Formula  Space group  System  Method  Remark  Surface energy [J/m2]  lab value
MgZnO2  P3m1  (11-20) surface, 8.2 Å film  MACE-MPA-0 (machine-learned potential)  -  1.14  -
CsMnP  No. 129  (100) facet, 5.7 Å film  PBEsol  -  0.60  -
beta-Sn3N4  -  (0001) facet, 5.2 Å film  PBE  doubtful: it includes the strain energy of another functional's geometry  1.52  -
Ba2IrO4  I4/mmm  (001) surface, 13.1 Å film  optB88-vdW  doubtful: it includes the strain energy of another functional's geometry  0.56  -
TiNbC  No. 156  (11-20) facet, 4.6 Å film  r2SCAN  -  2.87  -
fluorite-type NiSi2  -  (111) facet, 12.6 Å film  LDA  doubtful: it includes the strain energy of another functional's geometry  1.28  -
AuCuSn2  P312  (11-20) surface, 7.3 Å film  LDA  doubtful: it includes the strain energy of another functional's geometry  0.89  -
alpha-cristobalite SiO2  -  (100) facet, 7.5 Å film  SevenNet-0 (machine-learned potential)  -  0.53  SiO2 (phase not stated): mean surface energy 0.307 J/m² (silica)
NiAs-type VP  P63/mmc  (10-10) surface, 8.0 Å film  PBEsol  -  1.90  -
Cd2PI  No. 160  (11-20) facet, 8.7 Å film  PBE+D3  -  0.39  -
WMo2  No. 164  (11-20) facet, 4.5 Å film  EAM (force field)  -  2.30  -
ordered Ge0.5Si0.5O2  No. 65  (010) facet, 12.3 Å film  r2SCAN  doubtful: it includes the strain energy of another functional's geometry  1.28  -
ordered Hf0.75Zr0.25N  No. 12  (010) facet, 6.4 Å film  r2SCAN  -  2.96  -
CdMnTe2  No. 164  (11-20) facet, 6.4 Å film  PET-OMat-S (machine-learned potential)  -  0.26  -
L10 MnGa  No. 123  (110) facet, 3.8 Å film  CHGNet 0.3.0 (machine-learned potential)  -  0.80  -
Cs2Se3  Cmc21  (100) surface, 16.2 Å film  PBE  -  0.15  -
PdNiSi2  No. 31  (100) facet, 6.8 Å film  PBEsol  -  1.80  -
Hg2ZnS2Se  P3m1  (11-20) surface, 4.2 Å film  PET-OMat-S+D3(BJ) (machine-learned potential)  -  0.30  -
Li3PS4  No. 121  (100) facet, 14.0 Å film  LDA  doubtful: it includes the strain energy of another functional's geometry  0.63  -
ordered Ta0.5Nb0.5Tc  No. 225  (110) facet, 6.8 Å film  SevenNet-0 (machine-learned potential)  -  2.26  -
Fe3CoPdNi  No. 38  (010) facet, 7.3 Å film  PET-OMat-S (machine-learned potential)  -  2.15  -
zinc-blende AlSb  -  (110) facet, 4.4 Å film  PBE  doubtful: it includes the strain energy of another functional's geometry  0.45  -
Ta3Mo2  No. 69  (010) facet, 6.9 Å film  EAM (force field)  -  2.06  -
NaIn  No. 221  (110) facet, 13.4 Å film  PBE  -  0.30  -